DFT results

## zircon-type scandium vanadate(100) surface (space group I41/amd), outermost layer O, subsurface ScVO2, from the bulk band edges
DFT-HSE06 results
EA: 4.79 eV

## CaFe2(P2O7)2(01-1) surface (space group P-1), outermost layer O, subsurface O and O, from the bulk band edges
r2SCAN+U results
EA: 5.12 eV